Calculated properties

* TiRhZn2 (Pmmn): DFT (r2SCAN) energy width ΔE of the hyperbolic window 0.00 eV, mean interband ε″ (800–2500 nm) 29
* Na2PbRu3O8 (R3m, rhombohedral): DFT (r2SCAN) average volume per atom 13 Å³/atom
* K2Pu2ZrSe6 (C2/m, monoclinic): r2SCAN+rVV10 effective density of states in the valence band at 300 K 1.6e+19 cm⁻³, separation of the two highest valence bands in the VBM spin channel 0.17 eV, ΔE to VB top of opposite spin 1.28 eV
* SrCa2VF8 (P2/m, monoclinic): r2SCAN+U second-order elastic constant C11 113 GPa, second-order elastic constant C12 65.2 GPa, second-order elastic constant C13 49.3 GPa, second-order elastic constant C22 144 GPa, second-order elastic constant C23 54.1 GPa, second-order elastic constant C33 158 GPa
* Rh4GaSi3 (R3, rhombohedral): DFT (r2SCAN) formation energy per atom -0.8 eV atom⁻¹
* Zr2Rh5Pt (Pbam): DFT (r2SCAN) volume-normalized absorption cross section of a small nanosphere in water (400–700 nm) 9.8 μm²/μm³, volume-normalized absorption cross section of a small nanosphere in water (700–1350 nm) 4.0 μm²/μm³
* Lu3PtAl3Si2 (P-62m, hexagonal): DFT (r2SCAN) bare conduction-electron plasma energy Ep 3.46 eV, minimum Drude plasma frequency over polarization directions 3.05 eV, position of the lowest plasmon resonance 16.23 eV, solar absorptance αs (opaque) 49 %, T_lum (film thickness 10 nm) 18 %, energy width ΔE of the hyperbolic window 0.00 eV
* Cs2NbTe3 (Cmcm, orthorhombic): r2SCAN+rVV10 effective density of states in the valence band at 300 K 8.2e+20 cm⁻³, separation of the two highest valence bands in the VBM spin channel 0.00 eV, ΔE to VB top of opposite spin 0.50 eV
* HgZnTe2 (R3m): r2SCAN+rVV10 energy spacing of the two uppermost valence bands 0.00 eV
* Ti3CrIn2C2 (P3m1, trigonal): DFT (r2SCAN) mean Cr spin magnetic moment including the spin polarization it induces 1.92 μB
* Li4BeCl6 (Cc, monoclinic): DFT (r2SCAN) energy spacing of the two uppermost valence bands 0.00 eV
* V2Rh5Pt (Amm2, orthorhombic): DFT (r2SCAN) modulus of elasticity in shear 133 GPa, Young's modulus 344 GPa, Poisson ratio (ν) 0.29, ρ 12.4 g cm⁻³, bulk modulus (K) 279 GPa, universal elastic anisotropy index 0.20
* C21H19P (P1): r2SCAN + SOC SOC-corrected r2SCAN band gap 2.88 eV
* La2Pd3Al9 (C2/c, monoclinic): DFT (r2SCAN) mean La Bader volume 22.0 Å^3, mean Pd Bader volume 29.4 Å^3, mean Al Bader volume 13.3 Å^3
* La5Se6 (C2/m, monoclinic): r2SCAN+rVV10 average volume per atom 30 Å³/atom
* KAgScCl6 (C2, monoclinic): r2SCAN+rVV10 energy above the hull (EAH) 43 meV/atom, cohesive energy per atom 3.61 eV atom⁻¹, ρ 2.69 g cm⁻³
* ZrTi4Ru (C2/m, monoclinic): DFT (r2SCAN) free-carrier plasma frequency 2.81 eV, √⟨v_F²⟩ 2.40 ×10⁵ m/s, interconnect figure of merit ρλ 17.1 ×10⁻¹⁶ Ω m², ωp,min 2.45 eV, largest intraband plasma frequency 3.09 eV, resistivity–mean free path product along the best axis 13.9 ×10⁻¹⁶ Ω m²
* MgRhCu2 (F-43m, cubic): DFT (r2SCAN) CIELAB lightness L* 80, a* (CIELAB colour) 2, b* 3, C* 4
* NaTl-type LiCd (Fd-3m, cubic): DFT (r2SCAN) average volume per atom 19 Å³/atom
* BaPtAuSn2 (P4/nmm, tetragonal): DFT (r2SCAN) volume-normalized absorption cross section of a small nanosphere in water (400–700 nm) 27 μm²/μm³, volume-normalized absorption cross section of a small nanosphere in water (700–1350 nm) 5.9 μm²/μm³
* Th2B2C3 (Pnnm, orthorhombic): DFT (r2SCAN) bare conduction-electron plasma energy Ep 2.94 eV, minimum Drude plasma frequency over polarization directions 1.37 eV, position of the lowest plasmon resonance 15.92 eV, solar absorptance αs (opaque) 56 %, T_lum (film thickness 10 nm) 32 %, energy width ΔE of the hyperbolic window 0.37 eV
* La2Pt3GeSi4 (P-4m2, tetragonal): DFT (r2SCAN) distance between the nearest platinum and silicon atoms 2.43 Å, distance between the nearest germanium and silicon atoms 2.54 Å, distance between the nearest lanthanum and silicon atoms 3.25 Å
* TaCoRh2 (P4/mmm, tetragonal): DFT (r2SCAN) free-carrier plasma frequency 4.60 eV, √⟨v_F²⟩ 4.74 ×10⁵ m/s, interconnect figure of merit ρλ 12.4 ×10⁻¹⁶ Ω m², ωp,min 4.41 eV, largest intraband plasma frequency 4.95 eV, resistivity–mean free path product along the best axis 10.6 ×10⁻¹⁶ Ω m²
* Tl3La2NdTe6 (C2/m, monoclinic): r2SCAN+rVV10 me* 0.71 m₀
* Li6MoN4 (P42/nmc, tetragonal): r2SCAN shifted to the HSE06 gap ordinary refractive index at 589 nm 2.43, RI at 589 nm (along c) 2.23
* La8SbP3Te4 (R-3m, rhombohedral): r2SCAN+rVV10 occupied Te 5p band centre relative to EF -3.54 eV
* HfFeIrSn (F-43m): DFT (r2SCAN) Fe spin moment magnitude (with SOC) 2.18 μB
* CsMnH3 (P63/mmc, hexagonal): DFT (r2SCAN) Cs 5p orbital occupancy per atom 6.0, mean energy of the filled cesium 5p states measured from the valence band edge -9.14 eV, Mn 3d orbital occupancy per atom 5.4, mean energy of the filled manganese 3d states measured from the valence band edge -2.69 eV, H 1s orbital occupancy per atom 1.5, mean energy of the filled hydrogen 1s states measured from the valence band edge -3.46 eV
* C26H32B2N2P2 (P-1, triclinic): r2SCAN + SOC VB spin splitting 0.00 meV, valence-band spin-splitting constant 0.00 eV Å, SOC-induced conduction-band spin splitting 0.00 meV, CB spin-splitting coefficient α 0.00 eV Å
* FePd5Se (P4/mmm): DFT (r2SCAN) second-order elastic constant C11 200 GPa, second-order elastic constant C12 129 GPa, second-order elastic constant C13 127 GPa, second-order elastic constant C33 189 GPa, second-order elastic constant C44 63.7 GPa, second-order elastic constant C66 65.4 GPa
* Tl2PbGeS4 (P21/c, monoclinic): r2SCAN+rVV10 conduction-band effective mass at 4° from the a axis 0.48 m₀, me* along b 0.57 m₀, me* at 4° from the ab-plane normal 0.91 m₀
* Na4CaSi2Se6 (C2, monoclinic): DFT (r2SCAN) modulus of elasticity in shear 18.5 GPa, Young's modulus 45.4 GPa, Poisson ratio (ν) 0.23, ρ 3.41 g cm⁻³, bulk modulus (K) 27.6 GPa, universal elastic anisotropy index 0.17